DFT results

Formula, System, Method, Remark, Energy relative to bulk rutile (P42/mnm) [meV per cation]
"free-standing (100)-oriented anatase TiO2 film (I41/amd, 3 cation layers thick)", bare, one-shot HSE06 on r²SCAN+rVV10 orbitals and geometries, not checked against measurements; it may have no barrier to the lower form; these methods wrongly put other TiO2 phases below rutile; only metastable, 491.2